compound; symmetry; system; method; remark; result; observed
monoclinic HfIn₅ScMgO₁₂; C2, monoclinic; -; MACE-MPA-0+D3(BJ) (machine-learned potential); -; formation energy from the elements -2.25 eV atom⁻¹; -
trigonal ZrHf₃S₈; P3̄m1, trigonal; neutral sulfur vacancy (V_S) (site 2 of 4), 36-atom host supercell, chemical potentials taken from the elemental phases; PBE; doubtful: it includes the strain energy of another functional's geometry; defect formation enthalpy ΔH_f 3.11 eV; -
monoclinic MnCrB₈ (100); C2/m, monoclinic; 10.8 Å thick film; PBEsol; -; vacuum work function 5.57 eV; -
GaAlSb2; P3m1; -; PET-OMAD-S (machine-learned potential); -; V/N 28.8 Å³ per atom; -
tetragonal Os₂ThSi₂ (100); I4/mmm, tetragonal; 8.4 Å thick film; r²SCAN+SOC; -; DOS within ~0.2 eV of E_F 0.623 states/eV per atom; -
N-phase sodium niobate; -; oxygen-site nitrogen (N_O), sublattice concentration 1/18; r²SCANh; -; "theoretical largest energy gap near the Fermi level 0.991 eV; theoretical energy of the lowest unoccupied state relative to the highest occupied state 0.945 eV; total magnetization of the cell 1 μ_B; largest atomic spin magnetic moment 0.605 μ_B"; undoped NaNbO3 (perovskite, Pbcm): band gap = 3.3 eV
orthorhombic AlCuAg; Imm2, orthorhombic; -; r2SCAN; -; DOS within ~0.4 eV of E_F 0.222 states/eV per atom; -
monoclinic Sn₃CSi₈; Cm, monoclinic; -; PBEsol; -; formation energy from the elements 0.16 eV atom⁻¹; -